Calculated properties

r²SCAN gives Fe4ErGe2 (Pnnm) (remark: 4f moments left out) a largest atomic moment of 2.68 μB, a magnetisation of 1.09 T, a size of the spin polarisation at Fermi level of 14 % and a lead of parallel spins over the best other order of 20 meV per magnetic atom.